Simulation summary

* surface dissociation step AlH2Br* + * → AlHBr* + H* on Al/Sc-terminated Al3Sc(111): harmonic transition-state theory on RPBE//rev-vdW-DF2 log10 of the forward rate constant in s⁻¹ (200 °C) 13.0, log10 of the forward rate constant in s⁻¹ (300 °C) 13.1, log10 of the forward rate constant in s⁻¹ (400 °C) 13.1, log10 of the backward rate constant in s⁻¹ (300 °C, per site at unit coverages) 8.4, log10 of the reaction probability per collision from the gas (300 °C) 0.0
* cubic copper (Cu) in Fm-3m, No. 225, Zr_Cu + C_i defect complex, 108 atoms in the defect-free supercell: DFT (r2SCAN) (remark: not checked against measurements; only an order of magnitude, with no vibrational entropy) log10 of the equilibrium pairing constant (the pairs' concentration over the product of the lone atoms', all per host atom, in dilute solution at 100 °C) 7.8, log10 of the equilibrium pairing constant (the pairs' concentration over the product of the lone atoms', all per host atom, in dilute solution at 400 °C) 4.8